Simulation summary

compound  space group  functional  remark  magnetic moment [μB per atom]
KZnAs  P6_3/mmc, no. 194  r2SCAN+rVV10  -  0.00
LiHf2N3  P63/mmc  r2SCAN meta-GGA  -  0.00
Cs3C14  P-1  r2SCAN+rVV10  -  0.00
Ti2IrO6  P4_2/mnm, no. 136  GGA-PBEsol  -  0.04
Ho2Ti2O7  Fd-3m  r2SCAN+U  4f moments left out  0.00
Ga16RhSn6TaO40  P1  r2SCANh  -  0.00
Al2VO4  P4_122, no. 91  r2SCAN meta-GGA  -  0.00
AgGa7Ti8O28  P1, no. 1  HSE06 hybrid DFT  -  0.00
PtAlF7  P21/c  r2SCAN+rVV10  -  0.00
PuGeO4  I4_1/a, no. 88  r2SCAN+rVV10  the magnetic order is undecided  0.00
KLiO  Cmce, no. 64  r2SCAN+rVV10  -  0.00
PbLu15Ti16O56  R-3m  r2SCAN meta-GGA  -  0.00
Ti2OsO6  Pmma  r2SCAN meta-GGA  -  0.00
Ti2Sb3Se2S2  P-1, no. 2  r2SCAN+D4  -  0.00
ZnInAlTiN4  Pc, no. 7  r2SCAN meta-GGA  -  0.00
SrNiO3  Pbca, no. 61  r2SCAN+U  -  0.00